Calculated properties

* SrHN (I4mm): DFT (LDA) (remark: doubtful: it includes the strain energy of another functional's geometry) heat of formation -0.94 eV per atom
* Zr3Ni4Si4 (Immm): MACE-MPA-0 (machine-learned potential) heat of formation -0.87 eV per atom
* RuCu8Al3 (P3m1): DFT-HSE06 heat of formation -0.19 eV per atom
* Ag8SbAs2 (C2/m): DFT (LDA) (remark: doubtful: it includes the strain energy of another functional's geometry) heat of formation 0.17 eV per atom